Calculated properties

Formula, Space group, Theory, Computed minimum vertical band gap [eV]
Mg2Sn2SSe3, Pmm2, DFT-HSE06, 1.438